Simulation summary

[RPBE] B at the Mo Σ3 (112) symmetric tilt GB with [1-10] tilt axis (bcc), areal solute density 1/0.73 nm⁻² (remark: the same calculation in r2SCAN missed its lab check): lowest segregation energy, referenced to an interstitial site in bulk Mo (negative values favour segregation) = -1.22 eV